DFT results

At the PBE level, orthorhombic V₃WSi₈ (space group Immm, No. 71) shows a volume of 13.1 Å^3/atom.
According to PBEsol, trigonal TaNbMo₂Co₈ (space group P3m1, No. 156) (ε_[11̄00] = +1%, uniaxial) has a volume of 12.0 Å^3/atom.